Computed values

* orthorhombic PtCoFeV in Pmmm: r²SCAN (remark: doubtful; without LO-TO splitting) ω_max(Γ) 245 cm-1